crystal  case  theory  remark  E_seg at the most stable segregation site, relative to a substitutional site in bulk RuAl (negative if bound) [eV]
P_Al substitution at the CSL Σ9 (221)[1-10] symmetric tilt boundary in RuAl (CsCl structure)  one solute atom per 0.80 nm²  DFT (r2SCAN)  not checked against measurements  -0.63